DFT results

Calculations on C at the Ru(0001)/TiN(111) coincidence interface with N-terminated TiN (most stable site, one solute atom per 1.01 nm², matched at 16:13 surface cells, rotated by 13.9°, TiN strained by 0.3% and 0.3%) with r2SCAN meta-GGA (remark: an idealized interface, with no sites tried inside the TiN) yield a solute-to-nearest-Ru distance for the C solute of 1.95 Å, a net atomic charge of the C solute (Bader) of -0.85 e and a Voronoi atomic volume of segregated C of 8.3 Å^3.
Calculations on hcp Ru (11-21)[1-100] symmetric tilt grain boundary containing C (most stable site, one solute atom per 0.84 nm²) with r2SCAN meta-GGA yield a solute-to-nearest-Ru distance for the C solute of 1.92 Å, a net atomic charge of the C solute (Bader) of -0.86 e and a Voronoi atomic volume of segregated C of 8.5 Å^3.